First-principles data

1. alpha-Sn in Fd-3m, -1% biaxial strain in the (111) plane: GFN1-xTB (tight binding) E_strain 2.238 meV/atom, average in-plane stress (tensile positive) -1.024 GPa
2. monoclinic ZrTi2O6 in C2, +1.5% equibiaxial strain in (100): CHGNet 0.3.0 (machine-learned potential) E_strain 1.055 meV/atom, average in-plane stress (tensile positive) 0.712 GPa
3. orthorhombic InGa2Al2P5 in Imm2: GGA-PBE calculated band gap 1.42 eV
4. tetragonal YFe4Al8 in I4/mmm, +0.8% equibiaxial strain in (001): PET-OMat-S (machine-learned potential) E_strain 1.767 meV/atom, average in-plane stress (tensile positive) 2.389 GPa